DFT results

Calculations on an O atom (bonded to 2 In and 2 Zn; 3.67 Å from the defect) at interstitial H (charge -1; as H on metal; nearest metals Zn at 1.7 Å, Zn at 1.8 Å, Zn at 2.4 Å, Zn at 3.0 Å and Zn at 3.3 Å) in indium zinc oxide (amorphous, 1 In per 3 Zn) with HSE06 on r2SCAN geometries (remark: such values missed their lab check; a learned potential made the glass; it may ionize in a larger cell; usually not the lowest form at this charge) yield a C_Q (e²qQ/h) of ¹⁷O of 2.70 MHz.
With HSE06 on r2SCAN geometries, we obtain for an O atom (bonded to 1 In, 2 Ga and 1 Zn at 1.88 to 2.32 Å) in amorphous mixed oxide of indium, gallium and zinc in the atomic proportions 2:3:1 (melt-quench model no. 8, without defects) (remark: such values missed their lab check; a learned potential made the glass) a C_Q (e²qQ/h) of ¹⁷O of 2.41 MHz.
Calculations on an O atom (of a hydroxyl; neighbours Ga at 1.87 Å (which has 4 O), Zn at 2.06 Å (4 O), Ga at 2.32 Å (6 O); H at 0.979 Å; 0.98 Å from the defect) at an O vacancy holding two H (charge +2; as one H on metal and a hydroxyl; the missing O was bonded to 2 Ga and 1 Zn; nearest metals Ga at 1.7 Å, Zn at 2.0 Å, Ga at 2.5 Å, Zn at 2.9 Å and Ga at 3.1 Å) in gallium zinc oxide (amorphous, 2 Ga per 1 Zn) with HSE06 on r2SCAN geometries (remark: such values missed their lab check; a learned potential made the glass; includes a lasting rearrangement of the glass) yield a C_Q (e²qQ/h) of ¹⁷O of -5.75 MHz and a quadrupole asymmetry parameter η of 0.42.
Calculations on an O atom (bonded to 1 In, 2 Ga and 1 Zn; 3.64 Å from the defect) at an O vacancy holding one H (charge +1; as H on metal; the missing O was bonded to 1 In and 2 Zn; nearest metals Zn at 1.9 Å, In at 1.9 Å, Zn at 1.9 Å, Ga at 3.5 Å and Ga at 3.7 Å) in amorphous mixed oxide of indium, gallium and zinc in the atomic proportions 1:2:1 with DFT-r2SCAN (remark: such values missed their lab check; a learned potential made the glass; includes a lasting rearrangement of the glass; the sign means little, as η is near 1) yield a C_Q (e²qQ/h) of ¹⁷O of -2.63 MHz and a quadrupole asymmetry parameter η of 0.92.
Calculations on an O atom (bonded to 2 In and 2 Zn; 3.30 Å from the defect) at an O vacancy (charge 0; the missing O was bonded to 2 In and 2 Zn; nearest metals In at 1.6 Å, In at 1.9 Å, Zn at 2.3 Å, Zn at 2.7 Å and Zn at 2.9 Å) in amorphous mixed oxide of indium, gallium and zinc in the atomic proportions 5:1:6 with DFT-r2SCAN (remark: such values missed their lab check; a learned potential made the glass) yield a C_Q (e²qQ/h) of ¹⁷O of 2.77 MHz and a quadrupole asymmetry parameter η of 0.88.
With DFT-r2SCAN, we obtain for an O atom (bonded to 4 In; 3.38 Å from the defect) at an O vacancy with one H 2.3 Å away (charge -1; as H on metal; the missing O was bonded to 3 In; the metals nearest to the vacant site are In at 1.3 Å, In at 2.0 Å, In at 2.5 Å, In at 3.7 Å and In at 3.8 Å) in indium gallium oxide (amorphous, 3 In per 1 Ga) (remark: such values missed their lab check; a learned potential made the glass; the structure isn't a minimum in HSE06; it may ionize in a larger cell; metals trap two of the electrons, and in HSE06 such forms are almost never as stable as charge +1) a C_Q (e²qQ/h) of ¹⁷O of 1.22 MHz and a quadrupole asymmetry parameter η of 0.87.
Calculations on an O atom (bonded to 3 Ga; 2.84 Å from the defect) at an O vacancy holding two H (charge 0; as two H on metals; the missing O was bonded to 2 Ga and 1 Zn; nearest metals Ga at 1.7 Å, Ga at 1.9 Å, Zn at 2.0 Å, Ga at 3.0 Å and Ga at 3.2 Å) in gallium zinc oxide (amorphous, 5 Ga per 1 Zn) with DFT-r2SCAN (remark: such values missed their lab check; a learned potential made the glass) yield a C_Q (e²qQ/h) of ¹⁷O of 6.07 MHz and a quadrupole asymmetry parameter η of 0.57.
Calculations on an O atom (bonded to 1 Ga and 3 Zn; 3.73 Å from the defect) at interstitial H (charge -1; as a hydroxyl; nearest metals Zn at 2.6 Å, Zn at 2.7 Å, Zn at 2.9 Å, Ga at 3.0 Å and In at 3.2 Å) in amorphous mixed oxide of indium, gallium and zinc in the atomic proportions 1:3:6 with HSE06 on r2SCAN geometries (remark: such values missed their lab check; a learned potential made the glass; it may ionize in a larger cell; metals trap two of the electrons, and in HSE06 such forms are almost never as stable as charge +1) yield a C_Q (e²qQ/h) of ¹⁷O of 3.22 MHz.
With LAK on r2SCAN geometries, we obtain for an O atom (bonded to 4 Zn; 2.70 Å from the defect) at an O vacancy holding one H (charge -1; as H on metal; the missing O was bonded to 1 In and 3 Zn; nearest metals Zn at 1.8 Å, Zn at 2.0 Å, Zn at 2.2 Å, In at 2.7 Å and Zn at 3.0 Å) in indium zinc oxide (amorphous, 1 In per 5 Zn) (remark: such values missed their lab check; a learned potential made the glass; it may ionize in a larger cell; metals trap two of the electrons, and in HSE06 such forms are almost never as stable as charge +1; includes a lasting rearrangement of the glass) a C_Q (e²qQ/h) of ¹⁷O of 3.67 MHz.
With HSE06 on r2SCAN geometries, we obtain for an O atom (bonded to 1 In and 3 Ga; 3.52 Å from the defect) at an O vacancy (charge 0; the missing O was bonded to 2 Ga; nearest metals Ga at 1.6 Å, Ga at 1.7 Å, Ga at 2.6 Å, In at 3.3 Å and In at 3.5 Å) in indium gallium oxide (amorphous, 1 In per 2 Ga) (remark: such values missed their lab check; a learned potential made the glass) a C_Q (e²qQ/h) of ¹⁷O of 2.78 MHz.
With DFT-r2SCAN, we obtain for an O atom (bonded to 3 In; to 4 In without the defect; 3.06 Å from the defect) at an O vacancy holding two H (charge 0; as two H on metals; the missing O was bonded to 4 In; nearest metals In at 2.1 Å, In at 2.2 Å, In at 2.4 Å, In at 2.9 Å and In at 3.9 Å) in a-In2O3 (remark: such values missed their lab check; a learned potential made the glass) a C_Q (e²qQ/h) of ¹⁷O of 5.03 MHz and a quadrupole asymmetry parameter η of 0.15.
Calculations on an O atom (bonded to 2 Ga and 2 Zn; to 1 Ga and 2 Zn without the defect; 2.82 Å from the defect) at interstitial H (charge -1; as H on metal; nearest metals Ga at 1.6 Å, Ga at 2.5 Å, Zn at 2.7 Å, Ga at 2.8 Å and Zn at 3.0 Å) in gallium zinc oxide (amorphous, 1 Ga per 1 Zn) with DFT-r2SCAN (remark: such values missed their lab check; a learned potential made the glass; usually not the lowest form at this charge; includes a lasting rearrangement of the glass) yield a C_Q (e²qQ/h) of ¹⁷O of 3.93 MHz and a quadrupole asymmetry parameter η of 0.55.
With HSE06 on r2SCAN geometries, we obtain for an O atom (neighbours Ga at 1.90 Å (which has 4 O), Ga at 1.90 Å (4 O), Ga at 2.04 Å (4 O); 2.67 Å from the defect) at an O vacancy with one H 3.1 Å away (charge -1; as H on metal; the missing O was bonded to 2 Ga and 1 Zn; the metals nearest to the vacant site are In at 1.8 Å, Zn at 2.1 Å, Ga at 2.7 Å, In at 3.0 Å and Ga at 3.1 Å) in amorphous mixed oxide of indium, gallium and zinc in the atomic proportions 1:1:2 (remark: such values missed their lab check; a learned potential made the glass; it may ionize in a larger cell; metals trap two of the electrons, and in HSE06 such forms are almost never as stable as charge +1) a C_Q (e²qQ/h) of ¹⁷O of 5.60 MHz and a quadrupole asymmetry parameter η of 0.42.
With LAK on r2SCAN geometries, we obtain for an O atom (bonded to 3 In and 1 Ga; 2.96 Å from the defect) at an O vacancy (charge 0; the missing O was bonded to 2 In and 1 Ga; nearest metals In at 1.3 Å, In at 1.9 Å, Ga at 2.6 Å, Zn at 3.1 Å and In at 3.9 Å) in amorphous mixed oxide of indium, gallium and zinc in the atomic proportions 4:1:1 (remark: such values missed their lab check; a learned potential made the glass) a C_Q (e²qQ/h) of ¹⁷O of 3.71 MHz.
Calculations on an O atom (bonded to 3 In and 1 Zn; 3.72 Å from the defect) at an O vacancy (charge 0; the missing O was bonded to 2 In and 1 Ga; nearest metals In at 1.5 Å, In at 1.8 Å, Ga at 2.2 Å, In at 3.6 Å and Ga at 3.7 Å) in amorphous mixed oxide of indium, gallium and zinc in the atomic proportions 3:2:1 with DFT-r2SCAN (remark: such values missed their lab check; a learned potential made the glass; the structure isn't a minimum in HSE06) yield a C_Q (e²qQ/h) of ¹⁷O of 3.46 MHz and a quadrupole asymmetry parameter η of 0.46.
With DFT-r2SCAN, we obtain for an O atom (bonded to 2 In and 1 Ga; 3.76 Å from the defect) at an O vacancy with one H 4.2 Å away (charge -1; as H on metal; the missing O was bonded to 2 In and 1 Zn; the metals nearest to the vacant site are In at 1.6 Å, In at 1.8 Å, Zn at 2.2 Å, Zn at 2.6 Å and In at 3.4 Å) in low-density non-crystalline InGaZnO4 (mass density 5.24 g/cm³) (remark: such values missed their lab check; a learned potential made the glass; metals trap two of the electrons, and in HSE06 such forms are almost never as stable as charge +1) a C_Q (e²qQ/h) of ¹⁷O of 6.53 MHz and a quadrupole asymmetry parameter η of 0.36.
Calculations on an O atom (bonded to 1 In and 2 Ga; 3.16 Å from the defect) at an O vacancy (charge 0; the missing O was bonded to 1 Ga and 2 Zn; nearest metals Zn at 1.5 Å, Ga at 1.7 Å, Zn at 1.9 Å, Ga at 3.2 Å and In at 3.6 Å) in amorphous In-Ga-Zn oxide (In:Ga:Zn = 1:4:1) with LAK on r2SCAN geometries (remark: such values missed their lab check; a learned potential made the glass; includes a lasting rearrangement of the glass) yield a C_Q (e²qQ/h) of ¹⁷O of 5.66 MHz.
With HSE06 on r2SCAN geometries, we obtain for an O atom (bonded to 1 In and 2 Ga; 3.78 Å from the defect) at interstitial H (charge -1; as a hydroxyl; nearest metals Zn at 2.3 Å, Zn at 2.4 Å, Ga at 2.6 Å, In at 2.6 Å and In at 3.0 Å) in amorphous In-Ga-Zn oxide (In:Ga:Zn = 1:3:2) (remark: such values missed their lab check; a learned potential made the glass; metals trap two of the electrons, and in HSE06 such forms are almost never as stable as charge +1) a C_Q (e²qQ/h) of ¹⁷O of 5.29 MHz.
With HSE06 on r2SCAN geometries, we obtain for an O atom (bonded to 3 Ga at 1.83 to 2.01 Å) (the 3rd highest in coupling of 5 such) in a-Ga2O3 (melt-quench model no. 6, without defects) (remark: such values missed their lab check; a learned potential made the glass) a C_Q (e²qQ/h) of ¹⁷O of 5.85 MHz.
With LAK on r2SCAN geometries, we obtain for an O atom (bonded to 1 In and 3 Zn; 2.90 Å from the defect) at an O vacancy (charge 0; the missing O was bonded to 4 Zn; nearest metals Zn at 1.6 Å, Zn at 1.7 Å, Zn at 1.8 Å, Zn at 2.4 Å and Zn at 3.4 Å) in amorphous In-Zn oxide (In:Zn = 1:2) (remark: such values missed their lab check; a learned potential made the glass) a C_Q (e²qQ/h) of ¹⁷O of 1.89 MHz.
With LAK on r2SCAN geometries, we obtain for an O atom (bonded to 4 Zn; 2.96 Å from the defect) at interstitial H (charge +1; as a hydroxyl; nearest metals Zn at 2.3 Å, Ga at 2.4 Å, Zn at 2.5 Å, Ga at 2.6 Å and Zn at 3.1 Å) in amorphous mixed oxide of indium, gallium and zinc in the atomic proportions 1:1:4 (remark: such values missed their lab check; a learned potential made the glass; includes a lasting rearrangement of the glass) a C_Q (e²qQ/h) of ¹⁷O of 2.14 MHz.
Calculations on an O atom (bonded to 3 In and 1 Zn; 3.87 Å from the defect) at interstitial H (charge -1; as a hydroxyl; nearest metals Ga at 2.4 Å, Ga at 2.5 Å, In at 2.6 Å, In at 2.7 Å and Zn at 3.2 Å) in amorphous mixed oxide of indium, gallium and zinc in the atomic proportions 3:1:2 with DFT-r2SCAN (remark: such values missed their lab check; a learned potential made the glass; it may ionize in a larger cell; metals trap two of the electrons, and in HSE06 such forms are almost never as stable as charge +1) yield a C_Q (e²qQ/h) of ¹⁷O of 1.83 MHz and a quadrupole asymmetry parameter η of 0.32.
Calculations on an O atom (bonded to 1 In and 2 Ga; 3.70 Å from the defect) at an O vacancy holding one H (charge -1; as H on metal; the missing O was bonded to 4 In; nearest metals In at 2.0 Å, In at 2.1 Å, In at 2.3 Å, In at 2.4 Å and In at 3.8 Å) in indium gallium oxide (amorphous, 1 In per 1 Ga) with DFT-r2SCAN (remark: such values missed their lab check; a learned potential made the glass; it may ionize in a larger cell; metals trap two of the electrons, and in HSE06 such forms are almost never as stable as charge +1) yield a C_Q (e²qQ/h) of ¹⁷O of 4.95 MHz and a quadrupole asymmetry parameter η of 0.35.
With HSE06 on r2SCAN geometries, we obtain for an O atom (bonded to 2 In and 1 Zn; 2.91 Å from the defect) at an O vacancy holding one H (charge +1; as H on metal; the missing O was bonded to 3 In; nearest metals In at 2.1 Å, In at 2.2 Å, In at 2.5 Å, Zn at 3.1 Å and Zn at 3.1 Å) in amorphous In-Zn oxide (In:Zn = 2:1) (remark: such values missed their lab check; a learned potential made the glass) a C_Q (e²qQ/h) of ¹⁷O of 3.31 MHz.
With DFT-r2SCAN, we obtain for an O atom (bonded to 4 Zn at 1.84 to 2.09 Å) in amorphous Ga-Zn oxide (Ga:Zn = 1:5) (defect-free, quenched sample 5) (remark: such values missed their lab check; a learned potential made the glass) a C_Q (e²qQ/h) of ¹⁷O of 0.93 MHz and a quadrupole asymmetry parameter η of 0.76.
Calculations on an O atom (bonded to 4 Zn; 3.55 Å from the defect) at interstitial H (charge -1; as a hydroxyl; nearest metals Zn at 2.4 Å, Ga at 2.6 Å, Zn at 2.6 Å, Ga at 2.6 Å and Zn at 3.0 Å) in gallium zinc oxide (amorphous, 1 Ga per 2 Zn) with LAK on r2SCAN geometries (remark: such values missed their lab check; a learned potential made the glass; metals trap two of the electrons, and in HSE06 such forms are almost never as stable as charge +1) yield a C_Q (e²qQ/h) of ¹⁷O of 1.12 MHz.
With LAK on r2SCAN geometries, we obtain for an O atom (bonded to 2 In and 2 Zn; to 2 In and 1 Zn without the defect; 2.64 Å from the defect) at an O vacancy holding two H (charge 0; as two H on metals; the missing O was bonded to 4 In; nearest metals In at 2.2 Å, In at 2.3 Å, In at 2.4 Å, In at 2.8 Å and Zn at 3.0 Å) in amorphous mixed oxide of indium, gallium and zinc in the atomic proportions 2:1:3 (remark: such values missed their lab check; a learned potential made the glass) a C_Q (e²qQ/h) of ¹⁷O of -1.65 MHz.
With HSE06 on r2SCAN geometries, we obtain for an O atom (bonded to 4 In; 2.91 Å from the defect) at an O vacancy holding one H (charge -1; as H on metal; the missing O was bonded to 4 In; nearest metals In at 2.1 Å, In at 2.2 Å, In at 2.3 Å, In at 2.4 Å and Ga at 2.7 Å) in amorphous In-Ga oxide (In:Ga = 2:1) (remark: such values missed their lab check; a learned potential made the glass; it may ionize in a larger cell; metals trap two of the electrons, and in HSE06 such forms are almost never as stable as charge +1) a C_Q (e²qQ/h) of ¹⁷O of 3.61 MHz.
With HSE06 on r2SCAN geometries, we obtain for an O atom (bonded to 1 In, 1 Ga and 2 Zn; 3.11 Å from the defect) at two interstitial H from a split H2 (charge 0; as one H on metal and a hydroxyl; the metals nearest to either H are In at 1.9 Å, Zn at 2.4 Å, Zn at 2.4 Å, Zn at 2.5 Å and Zn at 2.5 Å) in amorphous mixed oxide of indium, gallium and zinc in the atomic proportions 2:1:2 (remark: such values missed their lab check; a learned potential made the glass) a C_Q (e²qQ/h) of ¹⁷O of 1.44 MHz.
Calculations on an O atom (bonded to 4 In; 3.00 Å from the defect) at an O vacancy holding one H (charge -1; as H on metal; the missing O was bonded to 3 In and 1 Ga; nearest metals In at 1.8 Å, Ga at 1.9 Å, In at 2.4 Å, In at 2.8 Å and In at 3.4 Å) in amorphous In-Ga-Zn oxide (In:Ga:Zn = 10:1:1) with DFT-r2SCAN (remark: such values missed their lab check; a learned potential made the glass; it may ionize in a larger cell; metals trap two of the electrons, and in HSE06 such forms are almost never as stable as charge +1) yield a C_Q (e²qQ/h) of ¹⁷O of 2.15 MHz and a quadrupole asymmetry parameter η of 0.08.
Calculations on an O atom (bonded to 3 In and 1 Ga; 3.70 Å from the defect) at an O vacancy (charge +2; the missing O was bonded to 2 In and 2 Zn; nearest metals Zn at 2.1 Å, In at 2.2 Å, In at 2.4 Å, Zn at 3.1 Å and In at 3.8 Å) in amorphous mixed oxide of indium, gallium and zinc in the atomic proportions 3:1:1 with HSE06 on r2SCAN geometries (remark: such values missed their lab check; a learned potential made the glass) yield a C_Q (e²qQ/h) of ¹⁷O of 3.84 MHz.
With HSE06 on r2SCAN geometries, we obtain for an O atom (bonded to 1 In and 3 Zn; 2.88 Å from the defect) at an O vacancy holding one H (charge +1; as H on metal; the missing O was bonded to 2 In and 1 Zn; nearest metals Zn at 1.9 Å, In at 2.2 Å, In at 2.5 Å, Zn at 3.2 Å and In at 3.2 Å) in indium zinc oxide (amorphous, 5 In per 1 Zn) (remark: such values missed their lab check; a learned potential made the glass; the sign means little, as η is near 1) a C_Q (e²qQ/h) of ¹⁷O of -2.65 MHz.